Calculated properties

With rev-vdW-DF2, we obtain for cyclo[C(C(CH)(CH₃))CHCHC(CH₂)CHCH](ads) on Ru(0001) (remark: this method missed its lab check) an E_form using CH₄ gas and H₂ gas as references of 6.80 eV.